Simulation summary

| Crystal | Space group | System | Method | Remark | Result |
|---|---|---|---|---|---|
| cubic V$_{6}$IrAl | Pm$\bar{3}$, no. 200 | Ag$_{Ir}$ defect, site fraction 1/4 | DFT (r2SCAN) | - | ΔE$_{sub}$ 3.51 eV |
| tetragonal Ba$_{2}$CoN$_{2}$(001) | I4/mmm, no. 139 | film 12.7 angstroms in thickness | DFT (r2SCAN) | doubtful | μ$_{orb}$ of the most magnetic element 0.106 μB |
| tetragonal RbClF | I4/mmm, no. 139 | - | DFT (r2SCAN) | - | mean atomic volume 24.7 Å³ per atom |
| orthorhombic TaRhP(001) | Pnma, no. 62 | film 10.7 angstroms in thickness | r²SCAN+D3(BJ)-ATM | - | vacuum work function 4.35 eV |